With a search for other structures (r²SCAN, from learned potentials' guesses), we obtain for niobium gold carbide (Nb$_2$AuC) in No. 166 an energy difference E(lowest other structure found) − E(crystal) of -47 meV/atom.